Calculated properties

AlN, beryllium–vacancy defect pair (Be_{Al}–V_{N}), μ_tot(q = +1) = 1 μB, μ_tot(q = 0) = 0 μB; HSE06 (remark: such energies were too low in their lab check); E_em for electron capture at q = +1 (vertical, if radiative) 2.64 eV; vertical photoionization energy for electron emission from charge state 0 4.94 eV; E_em for hole capture at q = 0 (vertical, if radiative) 0.65 eV; vertical optical transition energy for hole ionization at q = +1 2.95 eV
m-HfO2, tungsten–vacancy defect pair (W_{Hf}–V_{Hf}), N↑ − N↓ equivalent to 1 μB at q = +1 and 0 μB at q = 0, higher-lying local minimum at q = 0; HSE06 (remark: one charge is never the lowest (negative U); the host also self-traps holes; such energies were too low in their lab check); E_em for hole capture at q = 0 (vertical, if radiative) 0.35 eV; vertical optical transition energy for hole ionization at q = +1 3.43 eV
GaAs, molybdenum dopant on a gallium site, μ_tot(q = +1) = 2 μB, μ_tot(q = 0) = 1 μB; DD-r2SCAN (remark: the spin is unsure; such values missed their lab check); E_em for electron capture at q = +1 (vertical, if radiative) 0.40 eV; vertical photoionization energy for electron emission from charge state 0 0.54 eV; E_em for hole capture at q = 0 (vertical, if radiative) 0.81 eV; vertical optical transition energy for hole ionization at q = +1 0.95 eV
hexagonal La2O3 (P-3m1, No. 164), nickel dopant on a lanthanum site, N↑ − N↓ equivalent to 2 μB at q = -1 and 1 μB at q = -2, higher-lying local minimum at q = -1; HISS (remark: it has rearranged away from the named sites; the host also self-traps holes; such values missed their lab check); E_em for hole capture at q = -2 (vertical, if radiative) 2.57 eV; vertical optical transition energy for hole ionization at q = -1 5.11 eV
monoclinic ZrO2 (P21/c), Ni on Zr's site, net spin 1 μB at charge -1 and 2 μB at charge -2; HSE06 (remark: the host also self-traps holes; such energies were too low in their lab check); E_em for hole capture at q = -2 (vertical, if radiative) 0.34 eV; vertical optical transition energy for hole ionization at q = -1 2.67 eV
α-Al2O3 (R-3c), Be on Al's site, net spin 2 μB at charge +1 and 1 μB at charge 0; r²SCAN (remark: such energies were too low in their lab check); E_em for electron capture at q = +1 (vertical, if radiative) 6.14 eV; vertical optical transition energy for hole ionization at q = +1 1.01 eV
cubic Y2O3, scandium dopant on an yttrium site, Y sublattice position coordinated by 6 O atoms, mean separation 2.28 Å, total spin magnetization 0 μB (charge state 0), 1 μB (charge state -1); r²SCAN (remark: the host also self-traps holes; such energies were too low in their lab check); E_em for hole capture at q = -1 (vertical, if radiative) 3.35 eV
beta-Si3N4, oxygen–vacancy defect pair (O_{N}–V_{N}), first N site 3-coordinate by Si, mean 1.73 Å, second N site 3-coordinate by Si, mean 1.74 Å, spin-only moments 0 μB (charge +2) and 1 μB (charge +1), charge +1 in a higher-lying local minimum; DD-r2SCAN (remark: one charge is never the lowest (negative U); the pair isn't bound at some charges; such values missed their lab check); E_em for electron capture at q = +2 (vertical, if radiative) 2.37 eV; vertical photoionization energy for electron emission from charge state +1 4.31 eV; E_em for hole capture at q = +1 (vertical, if radiative) 2.65 eV; vertical optical transition energy for hole ionization at q = +2 4.58 eV
rutile GeO2 (P42/mnm), Au on Ge's site, net spin 0 μB at charge +1 and 1 μB at charge 0, in a metastable form at charge 0; DD-r2SCAN (remark: such values missed their lab check); E_em for electron capture at q = +1 (vertical, if radiative) 1.37 eV; vertical photoionization energy for electron emission from charge state 0 3.74 eV; E_em for hole capture at q = 0 (vertical, if radiative) 1.26 eV; vertical optical transition energy for hole ionization at q = +1 3.63 eV
4H-SiC (P6_3mc, No. 186), boron–vacancy defect pair (B_{C}–V_{Si}), on the hexagonal site of Si and the quasi-cubic site of C, magnetic moment 1 μB at charge 0 and 2 μB at charge -1, metastable configuration at charge 0; HSE06 (remark: the same atoms are lower as another defect; may be a broken-symmetry spin state; such energies were too low in their lab check); E_em for electron capture at q = 0 (vertical, if radiative) 1.80 eV; vertical photoionization energy for electron emission from charge state -1 2.33 eV; E_em for hole capture at q = -1 (vertical, if radiative) 0.81 eV; vertical optical transition energy for hole ionization at q = 0 1.34 eV
GaN, manganese–hydrogen defect pair (Mn_{Ga}–H_{i}), μ_tot(q = +2) = 3 μB, μ_tot(q = +1) = 4 μB; r²SCAN (remark: the pair isn't bound at some charges; such energies were too low in their lab check); E_em for electron capture at q = +2 (vertical, if radiative) 1.57 eV; vertical optical transition energy for hole ionization at q = +2 0.80 eV
β-Ga2O3 (C2/m), Ti on Ga's site next to interstitial H, on the Ga site with 6 O neighbours at a mean 2.00 Å, net spin 0 μB at charge +2 and 1 μB at charge +1, in a metastable form at charge +1; HISS (remark: the pair isn't bound at some charges; the host also self-traps holes; such values missed their lab check); E_em for hole capture at q = +1 (vertical, if radiative) 2.24 eV; vertical optical transition energy for hole ionization at q = +2 4.60 eV
rutile TiO2, gold dopant on a titanium site, net spin moment of 1 μB for the 0 charge state and 0 μB for the -1, metastable (not ground-state) structure at 0 and -1; HISS (remark: one charge is never the lowest (negative U); depends on the cell's size; the host also self-traps holes; a lower state was found; such values missed their lab check); E_em for hole capture at q = -1 (vertical, if radiative) 0.69 eV; vertical optical transition energy for hole ionization at q = 0 3.14 eV
cubic In2O3, tellurium dopant on an oxygen site, N↑ − N↓ equivalent to 1 μB at q = +3 and 0 μB at q = +2, higher-lying local minimum at q = +3; HSE06 (remark: it has rearranged away from the named sites; one charge is never the lowest (negative U); such energies were too low in their lab check); E_em for electron capture at q = +3 (vertical, if radiative) 0.78 eV
ordered Hf0.5Zr0.5O2 (Pc, No. 7), germanium dopant on a hafnium site, μ_tot(q = -1) = 1 μB, μ_tot(q = -2) = 0 μB; r²SCAN (remark: one charge is never the lowest (negative U); the host also self-traps holes; such energies were too low in their lab check); E_em for hole capture at q = -2 (vertical, if radiative) 1.74 eV; vertical optical transition energy for hole ionization at q = -1 4.05 eV
MgO, rhenium dopant on a magnesium site, μ_tot(q = +1) = 2 μB, μ_tot(q = 0) = 1 μB; HSE06 (remark: such energies were too low in their lab check); E_em for electron capture at q = +1 (vertical, if radiative) 0.71 eV; vertical photoionization energy for electron emission from charge state 0 3.13 eV; E_em for hole capture at q = 0 (vertical, if radiative) 3.41 eV; vertical optical transition energy for hole ionization at q = +1 5.83 eV
quartz (SiO2) (P3_221, No. 154), carbon–fluorine defect pair (C_{O}–F_{O}), μ_tot(q = +3) = 0 μB, μ_tot(q = +2) = 1 μB; DD-r2SCAN (remark: one charge is never the lowest (negative U); the pair isn't bound at some charges; an unsure charge correction; such values missed their lab check); E_em for electron capture at q = +3 (vertical, if radiative) 6.20 eV; vertical photoionization energy for electron emission from charge state +2 9.62 eV; E_em for hole capture at q = +2 (vertical, if radiative) 0.96 eV; vertical optical transition energy for hole ionization at q = +3 4.38 eV
ZnTe, germanium dopant on a zinc site, μ_tot(q = +2) = 0 μB, μ_tot(q = +1) = 1 μB; HISS (remark: such values missed their lab check); E_em for electron capture at q = +2 (vertical, if radiative) 1.53 eV; vertical photoionization energy for electron emission from charge state +1 2.26 eV; E_em for hole capture at q = +1 (vertical, if radiative) 0.37 eV; vertical optical transition energy for hole ionization at q = +2 1.10 eV
diamond cubic Si (Fd-3m), Au on Si's site next to interstitial Na, net spin 1 μB at charge +1 and 0 μB at charge 0; HSE06 (remark: the spin is unsure; such energies were too low in their lab check); E_em for electron capture at q = +1 (vertical, if radiative) 0.74 eV; vertical photoionization energy for electron emission from charge state 0 0.98 eV; E_em for hole capture at q = 0 (vertical, if radiative) 0.16 eV; vertical optical transition energy for hole ionization at q = +1 0.40 eV
rutile SnO2 (P42/mnm), N on O's site, net spin 0 μB at charge +5 and 1 μB at charge +4; HISS (remark: it has rearranged away from the named sites; the same atoms are lower as another defect; an unsure charge correction; such values missed their lab check); E_em for electron capture at q = +5 (vertical, if radiative) 1.49 eV; vertical optical transition energy for hole ionization at q = +5 2.56 eV
monoclinic InGaZnO4 (P2/m, No. 10), nitrogen–tin defect pair (N_{O}–Sn_{In}), cation-ordered cell, In site with 6 O neighbours (mean In–O 2.19 Å), O site with 1 Ga + 3 In neighbours (mean 2.15 Å), total moment 1 μB at q = +1 and 0 μB at q = 0; HISS (remark: the pair isn't bound at some charges; such values missed their lab check); E_em for electron capture at q = +1 (vertical, if radiative) 1.18 eV; vertical photoionization energy for electron emission from charge state 0 3.65 eV; E_em for hole capture at q = 0 (vertical, if radiative) 0.39 eV; vertical optical transition energy for hole ionization at q = +1 2.87 eV
diamond (C), carbon–hydrogen defect pair (C_{i}–H_{i}), μ_tot(q = 0) = 1 μB, μ_tot(q = -1) = 0 μB; HSE06 (remark: such energies were too low in their lab check); E_em for electron capture at q = 0 (vertical, if radiative) 0.99 eV; vertical photoionization energy for electron emission from charge state -1 1.12 eV; E_em for hole capture at q = -1 (vertical, if radiative) 4.18 eV; vertical optical transition energy for hole ionization at q = 0 4.30 eV
sinoite (Si2N2O), antimony dopant on a silicon site, μ_tot(q = 0) = 1 μB, μ_tot(q = -1) = 0 μB; HSE06 (remark: such energies were too low in their lab check); E_em for electron capture at q = 0 (vertical, if radiative) 1.96 eV; vertical photoionization energy for electron emission from charge state -1 4.57 eV; E_em for hole capture at q = -1 (vertical, if radiative) 2.02 eV; vertical optical transition energy for hole ionization at q = 0 4.64 eV
tetragonal SrTiO3 (I4/mcm), Cr on Ti's site, net spin 1 μB at charge +1 and 2 μB at charge 0; r²SCAN (remark: depends on the cell's size; may include a distortion of the host itself; such energies were too low in their lab check); E_em for electron capture at q = +1 (vertical, if radiative) 0.58 eV; vertical optical transition energy for hole ionization at q = +1 1.72 eV